The (11-20) surface of GeSiCSn in R3m, No. 160 (9.4-Å-thick slab) was studied in PET-MAD-S 1.6 (machine-learned potential), where its specific surface energy equals 1.21 J/m2.

The (11-20) surface of CuZn in R-3m (5.2 Å film) was studied in DFT (LDA), where its specific surface energy equals 1.60 J/m2.